DFT results

ωB97M-V//ωB97X-D3(BJ) run on gaseous BO, name: boron monoxide finished: B 2s character of the excess-electron orbital in the relaxed anion = 62 %, B 2p character of the excess-electron orbital in the relaxed anion = 24 %, O 2p character of the excess-electron orbital in the relaxed anion = 6 %, excess-electron orbital weight outside the occupied free-atom shells (relaxed anion) = 8 %, RMS orbital radius of the additional electron in the relaxed negative ion = 1.4 angstrom